Calculated properties

Task: estimate the transition-state theory on optB88-vdW//r²SCAN+rVV10 (no better than guessing on published processes) result for the initial uptake of methoxo(methyl)bis(methylcyclopentadienyl)hafnium with no inhibitor on Cu2O(100) with 5.6 bridging OH per nm² (a model of copper's native oxide) versus amorphous SiO2 with 4.1 OH per nm² (precursor at 10 Pa) (remark: r2SCAN+rVV10 missed its lab check on sticking probabilities; first steps on ideal surfaces, not a film's selectivity; one patch of a glass that a learned potential made; the reference surface relaxed to a lower form; the slab has a lower form; this approach missed its lab check on selectivity).
Answer: log10(rate on oxidised Cu / rate on SiO2) at 150 °C -2.0, log10(rate on oxidised Cu / rate on SiO2) at 250 °C -3.2 and log10(rate on oxidised Cu / rate on SiO2) at 350 °C -4.0